{"compound": "Na2MgRuH6", "space_group": "Fm-3m", "method": "r2SCAN", "average volume per atom [Å^3/atom]": 9.6}